Within r2SCAN+rVV10, a free-standing (210) slab of antipolar orthorhombic (Pbca) Hf₀.₅Zr₀.₅O₂ with 12 cation layers (indices in the a, b, c = 10.0, 5.2, 5.1 Å setting, Hf/Zr alternating plane by plane, adsorbate-free) (remark: not checked against measurements) is found to have an average bond length of 2-fold coordinated O at the surface with the lower vacuum level of 2.00 Å, a mean Bader charge on O atoms coordinated by 2 cations on the lower-vacuum-level face of -1.25 e, an average bond length of 3-fold coordinated O at the surface with the lower vacuum level of 2.11 Å and a mean Bader charge on O atoms coordinated by 3 cations on the lower-vacuum-level face of -1.31 e.
an isolated slab with 4 metal-atom layers built from bulk ferroelectric Pca21 ZrO₂ in the (011) orientation (bulk polarization along c, 1×2 supercell, transfer of 1 O²⁻ per 76 Å² cell to the positive termination from the negative one, polarity assigned as cleaved) was studied in r2SCAN+rVV10 (remark: not checked against measurements; the film left that phase as it relaxed, and what it became depends on the search), where its average metal–oxygen bond distance for O bonded to 2 cations at the negatively poled surface equals 2.06 Å, its avg. O Bader charge (bound to 2 cations, negative polar face) equals -1.34 e, its average metal–oxygen bond distance for O bonded to 3 cations at the negatively poled surface equals 2.13 Å and its avg. O Bader charge (bound to 3 cations, negative polar face) equals -1.31 e.
Within r2SCAN+rVV10, a t-HfO₂ (110) slab in vacuum (P42/nmc, 6 cation layers) (ε_∥ = +3% (biaxial), both faces clean, symmetry constraints on, (hkl) in the 3.6 × 3.6 × 5.2 Å setting) (remark: not checked against measurements; keeps its phase only while its symmetry is held) is found to have an average metal–oxygen bond distance for surface O bonded to 2 cations of 2.06 Å, an average Bader charge of 2-fold coordinated surface O of -1.28 e, an average metal–oxygen bond distance for surface O bonded to 4 cations of 2.27 Å and an average Bader charge of 4-fold coordinated surface O of -1.35 e.